Simulation summary

crystal; symmetry; system; functional; remark; result
a-InGaO (In:Ga = 2:1); -; O atom (neighbours In at 2.08 Å (which has 5 O), In at 2.18 Å (6 O), In at 2.18 Å (6 O), In at 2.25 Å (6 O)), defect-free, quenched sample 4; r2SCAN ΔSCF; "not checked against measurements; a learned potential made the glass"; O 1s core-level shift (CLS) from the mean O binding energy in the pristine film 0.41 eV
freestanding (100)-oriented rutile SnO2 (P42/mnm) film 6 cation layers thick; -; 2×1 cell, with 3 HF taken up on each face per 30 Å² cell; PBEsol on r2SCAN+rVV10 geometries; "not checked against measurements; some molecules are loosely bound and turn easily; sensitive to the arrangement of H"; absolute vacuum-level difference between the two surfaces 0.00 eV
TaN; P-62m; Br at a vacancy trap on the Ta sublattice, the lowest of the inequivalent Ta sites, Br next to 6 N and 1 Ta, including the vacancy's formation, Br taken from HBr with release of H2, removed Ta referred to the pure element; RPBE on rescaled r2SCAN geometries; not checked against measurements; "solution energy without ZPE correction 7.47 eV; solution energy with zero-point vibrational energy (ZPVE) evaluated at the r2SCAN level 7.49 eV"
protonolysis reaction SiH2ClF(g) + HF(g) → SiH2F2(g) + HCl(g); -; -; PBE0-D3(BJ)//ωB97X-D3(BJ); the same calculation in ωB97M-V missed its lab check on activation energies; 298 K activation enthalpy for the singlet channel measured from the separated-reactant asymptote 85.8 kJ mol⁻¹
a-InZnO (In:Zn = 5:1); -; In atom (bonded to 5 O at 2.02 to 2.21 Å), defect-free, quenched sample 7; r2SCAN with semicore states; "such values missed their lab check, which had only other elements; a learned potential made the glass"; ¹¹⁵In nuclear quadrupole coupling constant (C_Q) -139 MHz
MeSH adsorbed on bare monoclinic ZrO2(-111); -; coverage 0.75 per nm², intact; r2SCAN+rVV10; at best metastable, as a reacted form is lower in r2SCAN+rVV10; "Bader net charge on the adsorbed molecule or its fragments 0.05 e; vacuum energy level shift on adsorption -0.26 eV"
monoclinic HfO2; P21/c; Si on Hf's site next to Ti on Hf's site, charge -1, spin 1/2, about C1 symmetry, nucleus: O with 1 Ti at 2.07 Å and 3 Hf at 2.17 to 2.26 Å, 2.07 Å from the atom with the most spin; DD-PBE0 on HSE06 geometries; the sign means little, as η is near 1; ¹⁷O quadrupolar coupling constant CQ 0.75 MHz
AlN(0001) with 3/4 ML of F (1 ML = one per top-layer Al atom); -; "surface Al atom (bonded to 3 N, and to O of the adsorbate; 1.7 Å below the adsorbate-free surface's top heavy atom) beside intact adsorbed EtOH, coverage 1.00 per nm²"; r2SCAN+rVV10; "the slab has an unscreened polarization field; a bond of the surface opens"; "shortest Al–N bond length 1.89 Å; longest Al–N bond length 1.90 Å; distance from surface Al to the bonded O atom of the adsorbate 1.84 Å"
amorphous-phase TiO2; -; reaction Ti-O + H2S → Ti-SH + H-O of one molecule with one Ti-O bond, at one 2.17 Å bond picked as typical, with the attacked Ti bonded to 6 O, and the leaving O to 3 Ti at angles of 102° and 112° to the bond; PBE0-D3(BJ) on r2SCAN+rVV10 geometries; "the same calculation in r2SCAN+rVV10 missed its lab check on reaction energies; a learned potential made the glass; other bonds change too; the search is unsure in glasses with a metal; the attacked bond doesn't fully break; includes a lasting rearrangement of the glass"; reaction energy relative to the gas-phase molecule and the pristine glass (negative = exothermic) 1.59 eV
amorphous InGaZnO4 surface with 6.9 OH groups per nm²; -; "band of the symmetric Si-Cl stretch of Cl bonded to Si (mixed with the skeletal bend at Si bonded to two Cl, O and Si; the 3rd highest in wavenumber of 3 such; one mode per cell) at the reacting site before the step O-Si(SiCl3)Cl2* + H2O → O-Si(SiCl3)Cl(OH)* + HCl (earlier: Si2Cl6 binds at O-H and loses Cl as HCl; SiCl3 = trichlorosilyl), 1.2 nm² cell"; PBEsol; "not checked against measurements; one small patch, and a learned potential made the glass"; IIR per cell (E ⊥ surface) 17 km/mol
first saddle point on the reaction path for Ti–O bond rupture by H3PO4 in water-solvated Ti(OH)2F-OTi(OH)3 (cluster model for TiO2); -; "3 further explicit waters, etchant at 1 mol/L, a path on which the metal first binds the new group; at this point: Ti-O forms"; ωB97M-V/SMD//B3LYP-D4; -; Wiberg index of the scissile Ti–O bond to the leaving group 0.76
a-InZnO (In:Zn = 1:1); -; "In atom (bonded to 5 O; to 6 O without the defect; 2.60 Å from the defect) at an O vacancy (charge +2; the missing O was bonded to 4 In; nearest metals In at 2.6 Å, In at 2.7 Å, In at 2.7 Å, In at 2.8 Å and Zn at 3.4 Å)"; LAK on r2SCAN geometries; "such values missed their lab check, which had only other elements; a learned potential made the glass; includes a lasting rearrangement of the glass"; ¹¹⁵In nuclear quadrupole coupling constant (C_Q) -312 MHz
Mg in place of Al paired with a vacancy of N at the 180° domain wall on (11-20) in wurtzite AlN; -; the armchair inversion boundary, charge +2, defect at (0.333, 0.667, 0) and (-0.333, 0.333, 0) of the non-polar parent's cell, one defect per 107 Å² of wall, wall moving held flat; r2SCAN on r2SCAN+rVV10 geometries; "not checked against measurements; uncorrected for its images' field, which can attract the wall"; "Ea for domain-wall motion past the defect (overall, easy direction) 2.344 eV; overall barrier to wall passage through the defect, higher-barrier direction 2.573 eV"
a 5-atom Sn cluster on a free monolayer of MoS2, with one top S in 16 missing; -; unreacted with the surface; r2SCAN+rVV10; "this method missed its lab check; the flat form isn't level"; heaped or upright form energy, taken relative to the flat-lying form -0.72 eV
amorphous phase of In-Ga-Zn-O with 1:3:6 cation stoichiometry; -; O atom (bonded to 1 Ga and 2 Zn at 1.81 to 1.97 Å) (the lower in coupling of 2 such), defect-free, quenched sample 8; LAK on r2SCAN geometries; "such values missed their lab check; a learned potential made the glass; the sign means little, as η is near 1"; ¹⁷O quadrupole coupling C_Q (eQV_zz/h) -4.25 MHz
W/Ir(2 ML)/Rh(111) (single adatom, pseudomorphic film); -; -; transition-state theory on r2SCAN+rVV10 with PBEsol's prefactor; "not checked against measurements; the program warned about an electronic state; the slab's magnetism may be an artefact; the added element's arrangement is assumed"; "surface-diffusion hop rate per path, lowest-barrier direction, 25 °C 34 s⁻¹; surface-diffusion hop rate per path, lowest-barrier direction, 100 °C 5400 s⁻¹; surface-diffusion hop rate per path, lowest-barrier direction, 250 °C 1.7e+06 s⁻¹; surface-diffusion hop rate per path, lowest-barrier direction, 400 °C 4.2e+07 s⁻¹"